{"formula": "gaseous GaCl(NEt2)", "case": "name: chloro(diethylamido)gallium", "xc": "binary-encounter-Bethe (BEB) theory on Hartree-Fock orbitals with an ωB97M-V threshold", "remark": "not checked against measurements", "peak total electron-impact ionization cross section [Å²]": 18.6, "electron energy at the peak of the ionization cross section [eV]": 75}
{"formula": "[Cu(C2H4N4)(H2O)2]⁺(aq)", "case": "T-shaped, singlet, ligand bound by 1 ring N, protonated at ring N; ligand, in any protonation state: 3-amino-1,2,4-triazole", "xc": "ωB97M-V/SMD//B3LYP-D4 with 12 explicit outer waters", "remark": "a structure keeps a stray imaginary mode", "total intrinsic atomic orbital charge on the outer waters [e]": 0.30}
{"formula": "4H-SiC", "case": "Pt in an interstitial position (Pt_i), spin-polarized, total moment 1 μB at charge state +1 and 0 μB at charge state 0", "xc": "r²SCAN + one-dimensional multiphonon theory with HSE06 coupling", "remark": "other routes probably dominate; such values missed their lab check badly, and real capture can be far faster", "direct multiphonon capture cross-section at 300 K (electron capture at charge +1) [cm²]": 1.9e-20}
{"formula": "Rh", "sg": "Fm-3m", "case": "substitutional Sc on the Rh site at the maximum of the generalized stacking fault energy (GSFE) curve for 1/6[11-2] slip on the (111) plane", "xc": "PBEsol on r²SCAN geometries", "remark": "not checked against measurements", "segregation energy (on the site nearest the fault plane, negative if bound) [eV]": -0.136, "segregation energy (on the lowest site near the fault, negative if bound) [eV]": -0.111}
{"formula": "anatase-phase TiO2 in which tin replaces 1 of the titanium atoms in 8 formula units", "case": "space group P-42m, zero stress, ideal anatase axes with a ≤ b", "xc": "GGA-PBEsol", "remark": "the same calculation in r2SCAN+rVV10 missed its lab check", "soft-mode frequency along a [cm-1]": 113, "soft-mode frequency along b [cm-1]": 113, "soft-mode frequency along c [cm-1]": 294, "soft-mode share of the ionic permittivity along a": 0.21, "soft-mode share of the ionic permittivity along b": 0.21, "soft-mode share of the ionic permittivity along c": 0.34}
{"formula": "a-SiO2 with a surface OH coverage of 4.1 per nm²", "case": "reaction [CHO2]* + Ru(tmm)(CO)3 → [CHO2]Ru(tmm)(CO)2* + CO (Ru(tmm)(CO)3 = tricarbonyl(trimethylenemethane)ruthenium) at a full inhibitor layer of HCOOH (bound by HCOOH + OH* → CHO2* + H2O; 4.1 per nm²), simulation cell cross-section 1.45 nm²", "xc": "ωB97M-V//r²SCAN+rVV10", "remark": "not checked against measurements; one patch of a glass that a learned potential made; the separated products may be too high; the slab has a lower form", "reaction energy (from the separated reactants to the separated products) [eV]": 0.96}
{"formula": "(2×2)-O_hcp/Ru(0001) at θ_O = 0.25", "case": "Cl atom (in Cl4Si2; bonded to Si; one of 2 alike) of reacted Si2Cl6 (split into Cl4Si2 (on O and Ru) and 2 × Cl (on Ru)), adsorbed at a surface density of 0.99 × 10¹⁴ per cm²", "xc": "r²SCAN ΔSCF on r²SCAN+rVV10 geometries", "remark": "not checked against measurements; other products may be lower", "core-level Cl 2p3/2 binding-energy shift (relative to Cl bonded to Si in gaseous Si2Cl6, after adding the adsorbate-free surface's work function) [eV]": -2.52, "initial-state part of the Cl 2p3/2 shift (relative to Cl bonded to Si in gaseous Si2Cl6, after adding the adsorbate-free surface's work function) [eV]": -0.37, "final-state (screening) part of the Cl 2p3/2 shift (relative to Cl bonded to Si in gaseous Si2Cl6, after adding the adsorbate-free surface's work function) [eV]": -2.15}
{"formula": "reaction Al(CH3CH(CH2)CH3)* → Al* + CH3CH(CH2)CH3* on Al/Ir-terminated IrAl(110)", "xc": "r²SCAN+rVV10//rev-vdW-DF2", "remark": "the same calculation in rev-vdW-DF2 missed its lab check; a much lower path may exist", "activation barrier from the adsorbed reactant [eV]": 1.80}
{"formula": "bare HfO2(001) (monoclinic, rearranged, 2.8 HBr adsorbed per nm²)", "case": "1.05 nm^2 surface supercell", "xc": "r²SCAN+rVV10", "mean Bader charge (added Br bonded to 2 Hf) [e]": -0.65, "mean Br-Hf bond length (added Br bonded to 2 Hf) [Å]": 2.785}
{"formula": "α-Al2O3", "sg": "R-3c", "case": "interstitial Ru, net spin 2 μB at charge 0 and 1 μB at charge -1", "xc": "r²SCAN", "remark": "the spin is unsure; one charge is never the lowest (negative U); this method missed its lab check", "transition level above valence band (0/-1) [eV]": 5.83, "transition level below conduction band (0/-1) [eV]": 1.32}
{"formula": "the reaction H2O* + F* → HF* + OH* on W(110)", "xc": "optB88-vdW//rev-vdW-DF2", "remark": "not checked against measurements", "reaction energy (each species adsorbed separately) [eV]": 0.34}
{"formula": "a-InGaZnO (In:Ga:Zn = 2:1:1)", "case": "O atom (bonded to 2 In and 1 Ga; 3.81 Å from the defect) at an O vacancy (charge 0; the missing O was bonded to 2 In and 1 Ga; nearest metals In at 1.6 Å, In at 1.8 Å, In at 2.7 Å, Ga at 2.8 Å and Ga at 3.4 Å)", "xc": "LAK on r²SCAN geometries", "remark": "such values missed their lab check; a learned potential made the glass", "quadrupole coupling C_Q of ¹⁷O [MHz]": 4.20}
{"formula": "vacant O site in amorphous In–Zn oxide (In:Zn = 1:2)", "case": "sample #7 (156 atoms), Fermi level at the CBM, relative to ½O2", "xc": "HISS", "remark": "a learned potential made the glass; not checked against measurements; the highest saddle's energy is only estimated", "lowest formation energy plus long-range migration barrier (charge +2) [eV]": 3.56}
{"formula": "hydrogenated a-C containing 36 atom % H (C96H54 supercell)", "case": "one CO molecule, deepest energy well in a single cell, centered 2.3 Å from the closest atom of the undisturbed matrix, with a closest contact of 2.38 Å between O and H", "xc": "rev-vdW-DF2 on r²SCAN+rVV10 geometries", "remark": "not checked against measurements; the glass is a bond-switching model; for the intact gas, which may also react with the glass", "solution energy (from the free gas, negative if bound) [eV]": -0.13}
{"formula": "amorphous In-Ga mixed oxide with a molar In-to-Ga ratio of 2:1", "case": "Ga atom (bonded to 4 O; 2.87 Å from the defect) at an O vacancy holding one H (charge +1; as H on metal; the missing O was bonded to 3 In and 1 Ga; nearest metals In at 2.1 Å, Ga at 2.1 Å, In at 2.4 Å, In at 2.6 Å and In at 3.3 Å)", "xc": "LAK on r²SCAN geometries", "remark": "such values missed their lab check; a learned potential made the glass", "quadrupole coupling C_Q of ⁷¹Ga [MHz]": 16.6}
{"formula": "interstitial O in a non-crystalline In-Ga-Zn mixed oxide (In:Ga:Zn = 3:2:1 by moles of metal)", "case": "at a site where it rests at charge 0 as a peroxide ion, with O bonded to Ga at 1.97 Å, Ga at 2.02 Å, Zn at 2.15 Å, and O bonded to In at 2.18 Å, Zn at 2.24 Å", "xc": "r²SCAN", "remark": "a learned potential made the glass; not checked against measurements, and a related check on crystals missed; a single hole may be bound too weakly; one site in one model", "effective correlation energy U [eV]": -0.25}
{"formula": "gas-phase reaction AlCl(NMe2)2 → AlCl(NMe2) + NMe2", "xc": "a collision-limit estimate on ωB97M-V//PBE0-D3(BJ)", "remark": "not checked against measurements", "log10 of an upper bound on the high-pressure rate constant in s⁻¹ (200 °C)": -22.9, "log10 of an upper bound on the high-pressure rate constant in s⁻¹ (300 °C)": -15.5, "log10 of an upper bound on the high-pressure rate constant in s⁻¹ (400 °C)": -10.2}
{"formula": "alpha-Ga2O3", "sg": "R-3c", "case": "Sb on the Ga site (SbGa), neutral defects at 1e20 cm⁻³", "xc": "HSE06 (partly with r²SCAN force constants) + T-matrix and Boltzmann transport", "remark": "the same calculation in r2SCAN missed its lab check", "mean phonon-defect scattering rate from the mass change alone (1.5 THz) [ns⁻¹]": 0.17, "mean phonon-defect scattering rate from the mass change alone (2 THz) [ns⁻¹]": 0.69, "mean phonon-defect scattering rate from the mass change alone (3 THz) [ns⁻¹]": 9.3, "mean phonon-defect scattering rate from the mass change alone (4 THz) [ns⁻¹]": 33, "mean phonon-defect scattering rate from the mass change alone (6 THz) [ns⁻¹]": 23, "mean phonon-defect scattering rate from the mass change alone (8 THz) [ns⁻¹]": 23}
{"formula": "O vacancy with added 2 H near the interface of amorphous HfO2 on monolayer WSe2", "case": "z = 2.0 Å into amorphous HfO2, with z = 0 at interface 1", "xc": "HSE06+D3(BJ)", "remark": "one site in one model; the defect moves or rebonds away from this site; includes a wider rearrangement of the stack; a lower structure may be missing; the passivant doesn't stay bonded at the defect; a nearby site is lower; a lower state of another sort isn't counted; an unsure charge correction; not checked against measurements", "binding energy (positive if bound) relative to 2 separate atoms of interstitial H 5.3 Å into the amorphous HfO2 (Fermi level at the VBM of monolayer WSe2) [eV]": 0.45}
{"formula": "MoIr3", "sg": "P6_3/mmc", "case": "Fuchs–Sondheimer p = 0, no grain-boundary scattering, averaged over orientations", "xc": "RPBE + a Boltzmann size-effect model", "remark": "not checked against measurements; its bulk resistivity comes from a calculation that missed its lab check", "square-wire resistivity at 295 K (5 nm wide) [μΩ cm]": 35.1, "square-wire resistivity at 295 K (10 nm wide) [μΩ cm]": 25.2, "square-wire resistivity at 295 K (20 nm wide) [μΩ cm]": 20.3, "square-wire resistivity at 295 K (50 nm wide) [μΩ cm]": 17.4}
{"formula": "gas-phase reaction AlF3 + HCOOH → Al(HCOO)F2 + HF", "xc": "transition-state theory with Eckart tunneling on PW6B95-D3(BJ)//ωB97X-D3(BJ)", "remark": "the same calculation in ωB97M-V missed its lab check on rates; overstated, as the saddle lies below the reactants; the pair may be trapped as a complex", "log10 of the rate constant in cm³ molecule⁻¹ s⁻¹ (100 °C, high-pressure limit)": -9.4, "log10 of the rate constant in cm³ molecule⁻¹ s⁻¹ (200 °C, high-pressure limit)": -9.6, "log10 of the rate constant in cm³ molecule⁻¹ s⁻¹ (300 °C, high-pressure limit)": -10.1, "log10 of the rate constant in cm³ molecule⁻¹ s⁻¹ (400 °C, high-pressure limit)": -10.5}
{"formula": "gas-phase dissociative ionization e⁻ + SnEt2Cl2 → SnEtCl2 + C2H5⁺ + 2 e⁻", "xc": "ωB97M-V//ωB97X-D3(BJ)", "remark": "not checked against measurements", "thermochemical threshold energy at 0 K [eV]": 10.70}
{"formula": "non-crystalline Y2O3", "case": "reaction Y-O + H2O → Y-OH + H-O of one molecule with one Y-O bond, at one 2.27 Å bond picked for a low product and as typical, with the attacked Y bonded to 7 O, and the leaving O to 4 Y at angles of 93°, 123° and 133° to the bond", "xc": "r²SCAN+rVV10", "remark": "a learned potential made the glass", "theoretical gap of the cell at Γ (before the molecule comes) [eV]": 4.28, "theoretical gap of the cell at Γ (with the molecule beside it, before it reacts) [eV]": 4.24}
{"formula": "substitutional defect Ru_S in an unsupported 2H-MoS2 sheet one monolayer thick", "xc": "r²SCAN+rVV10", "remark": "a lower bound, as the guest's own compounds aren't counted; not checked against measurements", "formation energy when neutral (Mo-rich, with Ru from hcp Ru) [eV]": 3.39, "formation energy when neutral (S-rich, with Ru from hcp Ru) [eV]": 4.77}